Crystal; System; Theory; Remark; Result
densified a-SiO2; one Xe atom, single-cell bottleneck in a ring containing 9 silicon and 9 oxygen atoms, center-to-nearest-atom distance 1.64 Å in the pristine glass, closest approach 2.68 Å between Xe and O; r2SCAN on r2SCAN+rVV10 geometries; "not checked against measurements; the glass is a bond-switching model"; "permeation activation energy EP (maximum along the most favorable pathway through the glass, measured from the free gas) 4.95 eV; percolation barrier for diffusion through the glass, measured from the deepest site 3.72 eV"
carbon-doped oxide (SiCOH) with two CH3 for every three Si (amorphous Si27C18O45H54 model); one triplet O2 molecule, at one supercell's bottleneck, with a closest O–H contact of 2.57 Å and its centre 1.75 Å from the nearest atom of the empty host; r2SCAN on r2SCAN+rVV10 geometries; "not checked against measurements; the glass is a bond-switching model; the search can miss sites where the gas takes an electron or reacts; what the saddle joins is unconfirmed; the top is approximate, as no saddle converged"; "permeation activation energy EP (maximum along the most favorable pathway through the glass, measured from the free gas) 0.11 eV; percolation barrier for diffusion through the glass, measured from the deepest site 0.21 eV"
a-Si4O5N2; one Cl2 molecule, single-cell bottleneck in a ring containing 8 silicon, 3 nitrogen and 5 oxygen atoms, center-to-nearest-atom distance 2.13 Å in the pristine glass, closest approach 2.57 Å between Cl and O; r2SCAN+rVV10; "not checked against measurements; a learned potential made the glass; for the intact gas, which may also react with the glass"; "permeation activation energy EP (maximum along the most favorable pathway through the glass, measured from the free gas) 4.25 eV; percolation barrier for diffusion through the glass, measured from the deepest site 4.21 eV; ΔE_ZPE for the barrier to permeation 0.06 eV"
a-C:H (36 at.% H, C96H54); one triplet O2 molecule, at the bottleneck of one cell, 26-membered C ring, centered 1.43 Å from the nearest atom of the unperturbed glass, shortest contact O–H 1.70 Å; rev-vdW-DF2 on r2SCAN+rVV10 geometries; "not checked against measurements; the glass is a bond-switching model; the search can miss sites where the gas takes an electron or reacts"; permeation activation energy EP (maximum along the most favorable pathway through the glass, measured from the free gas) 1.68 eV